Q: What does HSEsol+SOC give for gamma-Nb$_{5}$Si$_{3}$ (remark: doubtful: the average over energy may be far from the value at the Fermi level itself, and can even change the other way)?
A: The N(E) within ~0.4 eV of E$_{F}$ is 0.488 states/eV per atom.

Task: estimate the HSE06 hybrid DFT result for a (10-10) film of TaAu5 (about 13 Å thick ({11-20} on the underlying hexagonal axes), with Hg for the outermost Au).
Answer: N(E) within ~0.2 eV of E$_{F}$ 0.393 states/eV per atom